Formula & Space group & Functional & Result \\
\hline
Li2ZnGeO4 & Pc & DFT-r2SCAN & conduction-band density-of-states effective mass 0.43 m0; conduction-band effective DOS at 300 K 7.1e+18 per cm³; energy separation to the next conduction band 2.97 eV; hole effective mass 4.1 m0; hole DOS effective mass 5.2 m0; effective density of states in the valence band at 300 K 3e+20 per cm³ \\
monoclinic PbTe5O11 & C2/c & DFT-r2SCAN & conduction-band density-of-states effective mass 5.6 m0; conduction-band effective DOS at 300 K 3.4e+20 per cm³; energy separation to the next conduction band 0.00 eV; hole effective mass 3.5 m0; hole DOS effective mass 4.4 m0; effective density of states in the valence band at 300 K 2.3e+20 per cm³ \\
rhombohedral Rb4PbBr6 & R-3c & r2SCAN+rVV10 & conduction-band density-of-states effective mass 2.7 m0; conduction-band effective DOS at 300 K 1.1e+20 per cm³; energy separation to the next conduction band 0.00 eV; hole effective mass 3.8 m0; hole DOS effective mass 4.7 m0; effective density of states in the valence band at 300 K 2.5e+20 per cm³ \\
monoclinic RbPaTe2Cl & P2_1/m & r2SCAN+rVV10 & conduction-band density-of-states effective mass 9.8 m0; conduction-band effective DOS at 300 K 7.7e+20 per cm³; splitting between the lowest CB and the next like-spin CB 0.05 eV; hole DOS effective mass 21 m0; effective density of states in the valence band at 300 K 2.5e+21 per cm³; valence-band separation Ev1 − Ev2 within the VBM spin channel 0.05 eV \\
K2NaGdCl6 & Fm-3m & r2SCAN+rVV10 & conduction-band density-of-states effective mass 24 m0; conduction-band effective DOS at 300 K 2.9e+21 per cm³; splitting between the lowest CB and the next like-spin CB 0.07 eV; exchange splitting between the conduction band minima of the two spin channels 0.99 eV; hole effective mass 2.3 m0; hole DOS effective mass 8.7 m0 \\
trigonal KCaYCl6 & P-31c & r2SCAN+rVV10 & conduction-band density-of-states effective mass 8.2 m0; conduction-band effective DOS at 300 K 5.9e+20 per cm³; energy separation to the next conduction band 0.00 eV; hole effective mass 5.1 m0; hole DOS effective mass 11 m0; effective density of states in the valence band at 300 K 9.4e+20 per cm³ \\
tetragonal LiLaMo2O8 & I-4 & DFT-r2SCAN & conduction-band density-of-states effective mass 6.4 m0; conduction-band effective DOS at 300 K 4.1e+20 per cm³; energy separation to the next conduction band 0.10 eV; hole effective mass 3.5 m0; hole DOS effective mass 7.8 m0; effective density of states in the valence band at 300 K 5.5e+20 per cm³ \\
monoclinic C2H4N5NaO6 & C2/c & r2SCAN+rVV10 & conduction-band density-of-states effective mass 12 m0; conduction-band effective DOS at 300 K 9.9e+20 per cm³; energy separation to the next conduction band 0.00 eV; hole effective mass 16 m0; hole DOS effective mass 11 m0; effective density of states in the valence band at 300 K 9.7e+20 per cm³ \\
monoclinic Ba2CrUS6 & C2/m & DFT-r2SCAN & conduction-band density-of-states effective mass 5.7 m0; conduction-band effective DOS at 300 K 3.5e+20 per cm³; splitting between the lowest CB and the next like-spin CB 0.03 eV; hole effective mass 3.4 m0; hole DOS effective mass 4.1 m0; effective density of states in the valence band at 300 K 2.1e+20 per cm³ \\
tetragonal Cs4Mn3Cl10 & I4/mmm & r2SCAN+U+rVV10 & conduction-band density-of-states effective mass 1.6 m0; conduction-band effective DOS at 300 K 4.9e+19 per cm³; splitting between the lowest CB and the next like-spin CB 0.01 eV; hole effective mass 5.7 m0; hole DOS effective mass 4.8 m0; effective density of states in the valence band at 300 K 2.7e+20 per cm³ \\
monoclinic CdSnSbP & Cc & r2SCAN+rVV10 & conduction-band density-of-states effective mass 0.038 m0; conduction-band effective DOS at 300 K 1.9e+17 per cm³; energy separation to the next conduction band 0.94 eV; hole effective mass 0.25 m0; hole DOS effective mass 0.32 m0; effective density of states in the valence band at 300 K 4.6e+18 per cm³ \\
KLi2CeBr6 & R3 & r2SCAN+U & conduction-band density-of-states effective mass 39 m0; conduction-band effective DOS at 300 K 6.1e+21 per cm³; splitting between the lowest CB and the next like-spin CB 0.00 eV; exchange splitting between the conduction band minima of the two spin channels 0.85 eV; hole DOS effective mass 24 m0; effective density of states in the valence band at 300 K 3e+21 per cm³ \\
monoclinic Cs3LaNd2Se6 & C2/m & r2SCAN+rVV10 & conduction-band density-of-states effective mass 1.3 m0; conduction-band effective DOS at 300 K 3.5e+19 per cm³; energy separation to the next conduction band 0.33 eV; hole effective mass 0.90 m0; hole DOS effective mass 1.7 m0; effective density of states in the valence band at 300 K 5.8e+19 per cm³ \\
Li6BiP & R-3m & DFT-r2SCAN & conduction-band density-of-states effective mass 0.85 m0; conduction-band effective DOS at 300 K 2e+19 per cm³; energy separation to the next conduction band 1.52 eV; hole effective mass 0.33 m0; hole DOS effective mass 0.97 m0; effective density of states in the valence band at 300 K 2.4e+19 per cm³ \\
monoclinic CsAcGeO4 & P2_1/m & DFT-r2SCAN & conduction-band density-of-states effective mass 0.41 m0; conduction-band effective DOS at 300 K 6.7e+18 per cm³; energy separation to the next conduction band 1.46 eV; hole effective mass 3.2 m0; hole DOS effective mass 5.8 m0; effective density of states in the valence band at 300 K 3.5e+20 per cm³ \\
perovskite YTiO3 & Pnma & r2SCAN+U & conduction-band density-of-states effective mass 2.2 m0; conduction-band effective DOS at 300 K 8.3e+19 per cm³; splitting between the lowest CB and the next like-spin CB 0.11 eV; exchange splitting between the conduction band minima of the two spin channels 0.53 eV; hole effective mass 7.0 m0; hole DOS effective mass 8.4 m0 \\